Computed values

Mo (Im$\bar{3}$m, #229), Cl_Mo-N_i pair, 108-atom host supercell, defects separated by 3.79 Å, no host atom adjacent to both, 6 molybdenum atoms next to the nitrogen / RPBE on rescaled r²SCAN geometries (remark: not checked against measurements; the interaction reaches far, so further shells and periodic images may matter) / E$_{bind}$ (> 0 attractive, < 0 repulsive) 0.272 eV